Simulation summary

1. Ni2W(CN)8 (I4/mcm): r2SCAN+SOC (remark: The undoped crystal's own electrons and holes change the coefficient by 10 μV/K or more up to 10¹⁸ per cm³ at 900 K, and the second set's often at heavier doping and lower temperature too. Those values hang on the gap, and on giving electrons and holes the same relaxation time. r2SCAN usually makes a gap too narrow) undoped conductivity σ divided by scattering time τ at 600 K 5e-05 ×10¹⁸ per Ω m s, undoped conductivity σ divided by scattering time τ at 900 K 0.0031 ×10¹⁸ per Ω m s